With PBEsol, we obtain for ordered Hf0.4Zr0.6N (R-3m, rhombohedral) an average DOS within approximately ±0.2 eV of the Fermi level of 0.330 states/eV per atom.

Calculations on In3Ga3AlAs7 (R3m, rhombohedral) (in the In3Ga3AlSb7 lattice) with PBE yield an average nearest-neighbor distance ⟨dNN⟩ of 2.714 Å and an average distance from the As site to its 4 nearest neighbors of 2.773 Å.

With PBE+D3(BJ), we obtain for a 2D slab of CdSnBr6 a conduction band minimum below the vacuum level of 5.01 eV.

With PBE, we obtain for HfZr2GeO8 (P-4m2, tetragonal) a calculated band gap of 1.01 eV.

With LDA, we obtain for TiO2 (P6422) (-1% biaxial strain in the (0001) plane) a strain energy of 0.798 meV/atom and a mean in-plane stress σ∥ (positive = tensile) of -0.662 GPa.

Calculations on Y2HfTiO7 (Cm, monoclinic) (at p = 2.5 GPa) with r2SCAN (remark: doubtful) yield a hole effective mass mh* harmonically averaged over directions of 3.303 m₀.

Calculations on a sheet of CuI (-1.5% uniaxial strain in its plane, at right angles to a shortest lattice vector) with PBEsol+D3(BJ) yield an ionisation energy of 4.59 eV.

Calculations on Rb4GaVF12 (P-3m1, trigonal) (under uniaxial strain of +1.5% in the [0001] direction) with r2SCAN+D3(BJ) yield a strain energy of 0.224 meV/atom and a longitudinal stress in uniaxial tension (+) or compression (−) of 0.293 GPa.